Within RPBE on r2SCAN geometries, Na dissolved in MoC in P-6m2, #187 (Δμi ≤ 0 and vacancy E_f ≥ 0 as the only bounds on the rich limits, no limits from other compounds) (remark: not checked against measurements) is found to have an equilibrium Ea for interstitial diffusion from the ground-state site, Mo-rich of 5.56 eV and an equilibrium Ea for interstitial diffusion from the ground-state site, C-rich of 5.93 eV.
Li dissolved in Mo3Si in Pm-3n, #223 (Δμi ≤ 0 and vacancy E_f ≥ 0 as the only bounds on the rich limits, no limits from other compounds) was studied in optB86b-vdW on r2SCAN geometries (remark: not checked against measurements), where its equilibrium Ea for interstitial diffusion from the ground-state site, Mo-rich equals 4.71 eV and its equilibrium Ea for interstitial diffusion from the ground-state site, Si-rich equals 4.73 eV.
Dissolved Be in Ni3Si in Pm-3m (rich limits set by the pure elements or spontaneous vacancies, ignoring other compounds) was studied in PBEsol on r2SCAN geometries (remark: not checked against measurements), where its equilibrium Ea for interstitial diffusion from the ground-state site, Ni-rich equals 3.77 eV and its equilibrium Ea for interstitial diffusion from the ground-state site, Si-rich equals 4.00 eV.
Sb dissolved in ZrC in Fm-3m, #225 (Δμi ≤ 0 and vacancy E_f ≥ 0 as the only bounds on the rich limits, no limits from other compounds) was studied in PBEsol on r2SCAN geometries (remark: not checked against measurements), where its equilibrium Ea for interstitial diffusion from the ground-state site, Zr-rich equals 8.73 eV and its equilibrium Ea for interstitial diffusion from the ground-state site, C-rich equals 8.15 eV.